Simulation summary

At the DFT (PBEsol) level, Ga4AlBN6 (R3) (under uniaxial strain of -2% in the [0001] direction) (remark: without LO-TO splitting) shows an ω_max(Γ) of 801 cm⁻¹.